## antipolar orthorhombic (Pbca) Hf0.5Zr0.5O2 with Ti on 6.25% of the cation sites, clamped to the polar phase's (001) plane at +1% biaxial strain, in its own lowest orientation, one quasi-random Hf15Zr15Ti2O64 cell
r2SCAN results
remark: not checked against measurements
ΔE relative to the polar Pca2_1 film: -5.5 meV per formula unit

## Gd-doped antipolar orthorhombic Pbca Hf0.5Zr0.5O2 with 6.25% Gd on the cation sites and 1.56% charge-compensating O vacancies on the O sites, 0% biaxial strain relative to the polar phase's (001) plane, lowest-energy orientation for this phase, one Hf15Zr15Gd2O63 SQS cell
r2SCAN results
remark: not checked against measurements
ΔE relative to the polar Pca2_1 film: -6.9 meV per formula unit

## antipolar orthorhombic (Pbca) HfO2, clamped to the polar phase's (001) plane at 0% biaxial strain, in its own lowest orientation
HSE06 on r2SCAN+rVV10 geometries results
remark: not checked against measurements
ΔE relative to the polar Pca2_1 film: -11.0 meV per formula unit

## gallium-doped Hf0.5Zr0.5O2, monoclinic P21/c polymorph, 6.25% cation-site substitution, 1.56% of O sites vacant as compensation, 0% biaxial strain relative to the polar phase's (001) plane, lowest-energy orientation for this phase, one Hf15Zr15Ga2O63 SQS cell
r2SCAN results
remark: not checked against measurements
ΔE relative to the polar Pca2_1 film: -38.1 meV per formula unit

## antipolar o-Hf0.5Zr0.5O2 (Pbca) with Si substituted at 6.25% of the cation sites, -1% biaxial strain relative to the polar phase's (111) plane, lowest-energy orientation for this phase, one Hf15Zr15Si2O64 SQS cell
HSE06 on r2SCAN+rVV10 geometries results
remark: not checked against measurements
ΔE relative to the polar Pca2_1 film: 21.8 meV per formula unit

## Sc-doped antipolar orthorhombic Pbca Hf0.5Zr0.5O2 with 6.25% Sc on the cation sites and 1.56% charge-compensating O vacancies on the O sites, +3% biaxial strain relative to the polar phase's (111) plane, lowest-energy orientation for this phase, one Hf15Zr15Sc2O63 SQS cell
LDA results
remark: not checked against measurements
ΔE relative to the polar Pca2_1 film: -1.9 meV per formula unit

## Ba-doped antipolar orthorhombic Pbca ZrO2 with 3.12% Ba on the cation sites and 1.56% charge-compensating O vacancies on the O sites, -1% biaxial strain relative to the polar phase's (001) plane, lowest-energy orientation for this phase, one Zr31BaO63 SQS cell
PBEsol results
remark: not checked against measurements
ΔE relative to the polar Pca2_1 film: -16.2 meV per formula unit

## Sr-doped antipolar orthorhombic Pbca ZrO2 with 3.12% Sr on the cation sites and 1.56% charge-compensating O vacancies on the O sites, -1% biaxial strain relative to the polar phase's (111) plane, lowest-energy orientation for this phase, one Zr31SrO63 SQS cell
PBEsol results
remark: not checked against measurements
ΔE relative to the polar Pca2_1 film: -14.2 meV per formula unit

## P42/nmc tetragonal ZrO2, Gd on 6.25% of cation sites, compensating O vacancies on 1.56% of O sites, +1% biaxial strain relative to the polar phase's (001) plane, lowest-energy orientation for this phase, one Zr30Gd2O63 SQS cell
LDA results
remark: the same calculation in r2SCAN+rVV10 missed its lab check
ΔE relative to the polar Pca2_1 film: 6.2 meV per formula unit

## antipolar o-HfO2 (Pbca) with Ti substituted at 6.25% of the cation sites, +2% biaxial strain relative to the polar phase's (111) plane, lowest-energy orientation for this phase, one Hf30Ti2O64 SQS cell
r2SCAN results
remark: not checked against measurements
ΔE relative to the polar Pca2_1 film: 9.5 meV per formula unit

## P42/nmc tetragonal Hf0.5Zr0.5O2, Y on 6.25% of cation sites, compensating O vacancies on 1.56% of O sites, -1% biaxial strain relative to the polar phase's (001) plane, lowest-energy orientation for this phase, one Hf15Zr15Y2O63 SQS cell
PBEsol results
remark: the same calculation in r2SCAN+rVV10 missed its lab check
ΔE relative to the polar Pca2_1 film: 19.3 meV per formula unit

## Ce-doped monoclinic Hf0.5Zr0.5O2 (P21/c) with 6.25% of cation sites substituted, -1% biaxial strain relative to the polar phase's (001) plane, lowest-energy orientation for this phase, one Hf15Zr15Ce2O64 SQS cell
r2SCAN results
remark: not checked against measurements
ΔE relative to the polar Pca2_1 film: -31.2 meV per formula unit

## antipolar o-Hf0.5Zr0.5O2 (Pbca) with Ge substituted at 6.25% of the cation sites, 0% biaxial strain relative to the polar phase's (111) plane, lowest-energy orientation for this phase, one Hf15Zr15Ge2O64 SQS cell
r2SCAN results
remark: not checked against measurements
ΔE relative to the polar Pca2_1 film: 23.1 meV per formula unit

## tetragonal ZrO2:Ce (P42/nmc, Ce at 6.25% of cations), -1% biaxial strain relative to the polar phase's (001) plane, lowest-energy orientation for this phase, one Zr30Ce2O64 SQS cell
r2SCAN+rVV10 results
remark: this method missed its lab check
ΔE relative to the polar Pca2_1 film: 14.6 meV per formula unit

## polar orthorhombic ZrO2 (space group 29) with cation-site Ca at 3.12% and compensating O vacancies on 1.56% of the O sublattice, +3% biaxial strain relative to the polar phase's (001) plane, lowest-energy orientation for this phase, one Zr31CaO63 SQS cell
r2SCAN+rVV10 results
remark: not checked against measurements
ΔE relative to the polar Pca2_1 film: -24.4 meV per formula unit

## Ce-doped monoclinic HfO2 (P21/c) with 6.25% of cation sites substituted, +1% biaxial strain relative to the polar phase's (111) plane, lowest-energy orientation for this phase, one Hf30Ce2O64 SQS cell
HSE06 on r2SCAN+rVV10 geometries results
remark: not checked against measurements; the monoclinic phase is strongly distorted
ΔE relative to the polar Pca2_1 film: 16.2 meV per formula unit

## P42/nmc tetragonal ZrO2, Sc on 6.25% of cation sites, compensating O vacancies on 1.56% of O sites, +1% biaxial strain relative to the polar phase's (111) plane, lowest-energy orientation for this phase, one Zr30Sc2O63 SQS cell
LDA results
remark: the same calculation in r2SCAN+rVV10 missed its lab check
ΔE relative to the polar Pca2_1 film: -2.1 meV per formula unit

## Y-doped antipolar orthorhombic Pbca ZrO2 with 6.25% Y on the cation sites and 1.56% charge-compensating O vacancies on the O sites, +1% biaxial strain relative to the polar phase's (001) plane, lowest-energy orientation for this phase, one Zr30Y2O63 SQS cell
r2SCAN+rVV10 results
remark: not checked against measurements
ΔE relative to the polar Pca2_1 film: -12.2 meV per formula unit

## P42/nmc tetragonal HfO2, Mg on 3.12% of cation sites, compensating O vacancies on 1.56% of O sites, +2% biaxial strain relative to the polar phase's (111) plane, lowest-energy orientation for this phase, one Hf31MgO63 SQS cell
PBEsol results
remark: the same calculation in r2SCAN+rVV10 missed its lab check; the tetragonal cell is distorted, and is tetragonal only on average
ΔE relative to the polar Pca2_1 film: 23.3 meV per formula unit

## ZrO2 with the monoclinic P21/c crystal structure, film constrained in plane to the (001) net of the polar phase, biaxially strained by +2%, in its own energetically favored orientation
r2SCAN+rVV10 results
remark: not checked against measurements
ΔE relative to the polar Pca2_1 film: -64.8 meV per formula unit

## polar orthorhombic (Pca21) HfO2 with Ca on 3.12% of the cation sites and compensating vacancies on 1.56% of the O sites, clamped to the polar phase's (111) plane at +3% biaxial strain, in its own lowest orientation, one quasi-random Hf31CaO63 cell
r2SCAN results
remark: not checked against measurements
ΔE relative to the polar Pca2_1 film: 0.0 meV per formula unit

## o-Hf0.5Zr0.5O2 (Pca2₁, polar), -3% biaxial strain relative to the polar phase's (111) plane, lowest-energy orientation for this phase, one Hf16Zr16O64 SQS cell
HSE06 on r2SCAN+rVV10 geometries results
remark: not checked against measurements
ΔE relative to the polar Pca2_1 film: -0.9 meV per formula unit

## ZrO2:Ti (Pca2₁, Ti on 6.25% of cation sites), -2% biaxial strain relative to the polar phase's (001) plane, lowest-energy orientation for this phase, one Zr30Ti2O64 SQS cell
LDA results
remark: not checked against measurements
ΔE relative to the polar Pca2_1 film: -22.0 meV per formula unit

## polar orthorhombic (Pca21) HfO2 with Ba on 3.12% of the cation sites and compensating vacancies on 1.56% of the O sites, clamped to the polar phase's (001) plane at -2% biaxial strain, in its own lowest orientation, one quasi-random Hf31BaO63 cell
PBEsol results
remark: not checked against measurements
ΔE relative to the polar Pca2_1 film: -22.4 meV per formula unit